RPBE on r2SCAN geometries gives one impact of a neutral 25 eV Ar atom on hydroxylated monoclinic HfO2(-111), with 2.3 terminal OH and 2.3 bridging OH per nm² (incident along the normal, on a line that passes 0.89 Å from O 1.8 Å below the top and 1.97 Å from O 1.3 Å below the top, slab at 0 K, at the moment of the greatest force on the projectile) (remark: not checked against measurements; one trajectory, not a mean) a potential energy referenced to the undisturbed surface and a distant projectile of 14.11 eV.